Calculated properties

HISS run on Zn substituting for Hf near the a-HfO₂/a-In₃GaZn₂O₈ interface, 5.4 Å into the amorphous HfO2 from interface 1, at a site bonded to 6 O (remark: one site in one model; a metastable level in HSE06; the same calculation in HSE06 missed its lab check) finished: defect level (-1/-2) above EV of a-In₃GaZn₂O₈ = 1.23 eV